Simulation summary

tetragonal CsRbFe2F8 [P4/nmm]
functional: DFT (r2SCAN)
magnetic moment: 0.00 Bohr magnetons per atom

VCoGe [P63/mmc], on the lattice of MnCoGe
functional: DFT-PBE
magnetic moment: 0.00 Bohr magnetons per atom